Calculated properties

With MS0, we obtain for rhombohedral Ga₃B₅N₇As in R3m a density of electronic states g(E) within roughly 0.4 eV on either side of the Fermi level of 0.064 states/eV per atom.